HfPtAl [P63/mmc, hexagonal], on the lattice of TiPtAl; HSE06 (remark: without LO-TO splitting); top zone-centre optical mode 368 cm-1